Computed values

According to HSE06, N on O's site next to N on O's site in rutile GeO2 (space group P42/mnm) (in its lowest form at each charge) (remark: the supercell may bias an open shell's anisotropy; not checked against measurements) has a lowest principal value of the elastic dipole (positive if it expands the crystal) (charge -1, Fermi level at the valence band top) of 4.6 eV, a middle principal value of the elastic dipole (positive if it expands the crystal) (charge -1, Fermi level at the valence band top) of 8.8 eV and a highest principal value of the elastic dipole (positive if it expands the crystal) (charge -1, Fermi level at the valence band top) of 10.0 eV.

According to r2SCAN, the nitrogen–zinc complex (NO–ZnIn) in c-indium oxide (most stable configuration of each charge state) (remark: the supercell may bias an open shell's anisotropy; not checked against measurements) has a lowest principal value of the elastic dipole (positive if it expands the crystal) (charge +2, Fermi level at the valence band top) of 0.9 eV, a middle principal value of the elastic dipole (positive if it expands the crystal) (charge +2, Fermi level at the valence band top) of 5.5 eV and a highest principal value of the elastic dipole (positive if it expands the crystal) (charge +2, Fermi level at the valence band top) of 8.8 eV.

According to DD-r2SCAN, the tellurium–tellurium complex (TeSi–TeSi) in diamond cubic silicon (most stable configuration of each charge state) has a lowest principal value of the elastic dipole (positive if it expands the crystal) (charge +2, Fermi level at the valence band top) of 14.0 eV, a middle principal value of the elastic dipole (positive if it expands the crystal) (charge +2, Fermi level at the valence band top) of 14.0 eV and a highest principal value of the elastic dipole (positive if it expands the crystal) (charge +2, Fermi level at the valence band top) of 21.2 eV.

At the r2SCAN level, the aluminum–beryllium complex (AlC–BeC) in cubic diamond (carbon) (most stable configuration of each charge state) shows a lowest principal value of the elastic dipole (positive if it expands the crystal) (charge 0) of 8.5 eV, a middle principal value of the elastic dipole (positive if it expands the crystal) (charge 0) of 32.3 eV and a highest principal value of the elastic dipole (positive if it expands the crystal) (charge 0) of 40.7 eV.

According to DD-r2SCAN, Al on Zr's site next to W on Hf's site in HfZrO4 (space group Pc) (an ordered alloy, in its lowest form at each charge) (remark: the supercell may bias an open shell's anisotropy; not checked against measurements) has a lowest principal value of the elastic dipole (positive if it expands the crystal) (charge 0) of -19.1 eV, a middle principal value of the elastic dipole (positive if it expands the crystal) (charge 0) of -11.3 eV and a highest principal value of the elastic dipole (positive if it expands the crystal) (charge 0) of -6.5 eV.

At the r2SCAN level, the arsenic–chlorine complex (AsSi–ClC) in 4H-silicon carbide (most stable configuration of each charge state) (remark: not checked against measurements) shows a lowest principal value of the elastic dipole (positive if it expands the crystal) (charge +1, Fermi level at the valence band top) of 22.1 eV, a middle principal value of the elastic dipole (positive if it expands the crystal) (charge +1, Fermi level at the valence band top) of 22.1 eV and a highest principal value of the elastic dipole (positive if it expands the crystal) (charge +1, Fermi level at the valence band top) of 24.8 eV.

According to DD-r2SCAN, the carbon–magnesium complex (CSi–MgSi) in alpha-quartz silica (space group P3$_2$21, no. 154) (most stable configuration of each charge state) (remark: depends on the cell's size; not checked against measurements) has a lowest principal value of the elastic dipole (positive if it expands the crystal) (charge 0) of -17.5 eV, a middle principal value of the elastic dipole (positive if it expands the crystal) (charge 0) of 3.4 eV and a highest principal value of the elastic dipole (positive if it expands the crystal) (charge 0) of 9.0 eV.

At the HSE06 level, interstitial Au in Si2N2O (space group Cmc21) (in the lowest form on its migration path) (remark: a rival form or path lies close; not checked against measurements) shows a lowest principal value of the elastic dipole (positive if it expands the crystal) (charge -1, Fermi level at the valence band top) of 7.4 eV, a middle principal value of the elastic dipole (positive if it expands the crystal) (charge -1, Fermi level at the valence band top) of 11.8 eV and a highest principal value of the elastic dipole (positive if it expands the crystal) (charge -1, Fermi level at the valence band top) of 18.8 eV.

At the r2SCAN level, the sulfur–tungsten complex (SO–WHf) in baddeleyite-type hafnium oxide (most stable configuration of each charge state) (remark: the supercell may bias an open shell's anisotropy; not checked against measurements) shows a lowest principal value of the elastic dipole (positive if it expands the crystal) (charge 0) of -5.9 eV, a middle principal value of the elastic dipole (positive if it expands the crystal) (charge 0) of 3.7 eV and a highest principal value of the elastic dipole (positive if it expands the crystal) (charge 0) of 18.1 eV.

According to HSE06, interstitial iron (Fe$_{\mathrm{i}}$) in β-silicon nitride (most stable configuration of each charge state) (remark: the supercell may bias an open shell's anisotropy; not checked against measurements) has a lowest principal value of the elastic dipole (positive if it expands the crystal) (charge +1, Fermi level at the valence band top) of 2.6 eV, a middle principal value of the elastic dipole (positive if it expands the crystal) (charge +1, Fermi level at the valence band top) of 2.6 eV and a highest principal value of the elastic dipole (positive if it expands the crystal) (charge +1, Fermi level at the valence band top) of 3.5 eV.

According to r2SCAN, Ga on As's site next to Si on As's site in zinc-blende GaAs (space group F-43m) (in its lowest form at each charge) (remark: the spin is unsure) has a lowest principal value of the elastic dipole (positive if it expands the crystal) (charge +1, Fermi level at the valence band top) of -2.7 eV, a middle principal value of the elastic dipole (positive if it expands the crystal) (charge +1, Fermi level at the valence band top) of 4.3 eV and a highest principal value of the elastic dipole (positive if it expands the crystal) (charge +1, Fermi level at the valence band top) of 4.7 eV.

At the r2SCAN level, As on N's site next to interstitial Li in wurtzite GaN (space group P63mc) (in its lowest form at each charge) (remark: not checked against measurements) shows a lowest principal value of the elastic dipole (positive if it expands the crystal) (charge +1, Fermi level at the valence band top) of 25.8 eV, a middle principal value of the elastic dipole (positive if it expands the crystal) (charge +1, Fermi level at the valence band top) of 27.6 eV and a highest principal value of the elastic dipole (positive if it expands the crystal) (charge +1, Fermi level at the valence band top) of 28.4 eV.

At the HSE06 level, the nitrogen–zinc complex (NO–ZnSn) in rutile tin dioxide (space group P4$_2$/mnm, no. 136) (most stable configuration of each charge state) (remark: not checked against measurements) shows a lowest principal value of the elastic dipole (positive if it expands the crystal) (charge +3, Fermi level at the valence band top) of 2.1 eV, a middle principal value of the elastic dipole (positive if it expands the crystal) (charge +3, Fermi level at the valence band top) of 12.0 eV and a highest principal value of the elastic dipole (positive if it expands the crystal) (charge +3, Fermi level at the valence band top) of 19.3 eV.

According to r2SCAN, interstitial calcium (Ca$_{\mathrm{i}}$) in theta-alumina (space group C2/m, no. 12) (in the energetically most favorable arrangement on its migration route) (remark: not checked against measurements) has a lowest principal value of the elastic dipole (positive if it expands the crystal) (charge +2, Fermi level at the valence band top) of 15.8 eV, a middle principal value of the elastic dipole (positive if it expands the crystal) (charge +2, Fermi level at the valence band top) of 19.6 eV and a highest principal value of the elastic dipole (positive if it expands the crystal) (charge +2, Fermi level at the valence band top) of 39.5 eV.

At the DD-r2SCAN level, B on Si's site next to F on O's site in HfSiO4 (space group I41/amd) (in its lowest form at each charge) (remark: the supercell may bias an open shell's anisotropy; not checked against measurements) shows a lowest principal value of the elastic dipole (positive if it expands the crystal) (charge +1, Fermi level at the valence band top) of -7.5 eV, a middle principal value of the elastic dipole (positive if it expands the crystal) (charge +1, Fermi level at the valence band top) of -6.3 eV and a highest principal value of the elastic dipole (positive if it expands the crystal) (charge +1, Fermi level at the valence band top) of 4.1 eV.

According to r2SCAN, interstitial nickel (Ni$_{\mathrm{i}}$) in zinc-blende ZnS (space group F$\bar{4}$3m, no. 216) (in the energetically most favorable arrangement on its migration route) (remark: not checked against measurements) has a lowest principal value of the elastic dipole (positive if it expands the crystal) (charge 0) of 2.6 eV, a middle principal value of the elastic dipole (positive if it expands the crystal) (charge 0) of 2.6 eV and a highest principal value of the elastic dipole (positive if it expands the crystal) (charge 0) of 5.0 eV.